According to r2SCAN meta-GGA, cubic ordered Cd0.25Zn0.75Se in P-43m, no. 215 has a magnetization M of 0.00 Bohr magnetons per atom.
According to r2SCAN meta-GGA, cubic Cu26Au in Fm-3m, no. 225 has a magnetization M of 0.00 Bohr magnetons per atom.
At the HSE06 hybrid DFT level, rhombohedral Na7Lu8MgS16 in R-3m, no. 166 shows a magnetization M of 0.00 Bohr magnetons per atom.
According to r2SCAN meta-GGA, Y2Ir2Cd in Immm has a magnetization M of 0.00 Bohr magnetons per atom.
According to DFT (PBEsol), trigonal BaAlGeH in P3m1, no. 156 has a magnetization M of 0.00 Bohr magnetons per atom.
At the r²SCAN+rVV10 level, tetragonal Y2SbTe in P4/mmm, no. 123 shows a magnetization M of 0.00 Bohr magnetons per atom.
At the HSE06 hybrid DFT level, rhombohedral ordered Na0.875Li0.125LuS2 in R-3m, no. 166 shows a magnetization M of 0.00 Bohr magnetons per atom.
At the r2SCAN meta-GGA level, YMg2Ge2 in P4/mmm shows a magnetization M of 0.00 Bohr magnetons per atom.
At the DFT-LDA level, orthorhombic Sc2Au in Pnma, no. 62 shows a magnetization M of 0.00 Bohr magnetons per atom.
At the r²SCAN+rVV10 level, SrIr2Ge2 in I4/mmm shows a magnetization M of 0.00 Bohr magnetons per atom.
According to r2SCAN meta-GGA, tetragonal LaMg2Ge2 in P4/mmm, no. 123 has a magnetization M of 0.00 Bohr magnetons per atom.
According to r2SCAN meta-GGA, orthorhombic Y2Ir2Ga in Immm, no. 71 has a magnetization M of 0.00 Bohr magnetons per atom.
According to r2SCAN meta-GGA, ThMg2Ge2 in P4/mmm has a magnetization M of 0.00 Bohr magnetons per atom.
According to r2SCAN meta-GGA, HfZrOs2 in Fm-3m has a magnetization M of 0.00 Bohr magnetons per atom.
At the r2SCAN meta-GGA level, cubic Zn16PoS15 in I-43m, no. 217 shows a magnetization M of 0.00 Bohr magnetons per atom.
According to r2SCAN meta-GGA, diamond cubic Si in Fd-3m, no. 227 has a magnetization M of 0.00 Bohr magnetons per atom.